First-principles data

HSE06 predicts that an As3≡Ga• dangling bond near the Al2O3/In0.5Ga0.5As(110) interface (1.2 Å into the In0.5Ga0.5As from interface 1, the upper (110) face of In0.5Ga0.5As against Al2O3, total charge -1, reaction: Ga-H + H in a bond of the channel → bare Ga + H2) (remark: one path at one site in one model; the atom ends bonded to another, not bare; the bonds that change differ from those named; not checked against measurements) has an energy of the final state relative to the neutral dangling bond alone, H2 in the gas and an electron at the conduction edge of In0.5Ga0.5As of 0.56 eV.